Simulation summary

[ωB97X-D3(BJ)] PtF₆ + In(CH₃)₃ → Pt(CH₃)F₅ + In(CH₃)₂F TS (ligand exchange, gas phase), triplet path, step 2 of 2: r(In–F) for the bond made in the reaction = 2.04 Å, In-F Mayer bond order (bond formed by the reaction) = 0.58